Computed values

formula, symmetry, case, functional, surface energy [J/m2]
TiPt4 (001) surface, "Imma, No. 74", 14.0 Å film, DFT-PBEsol, 2.15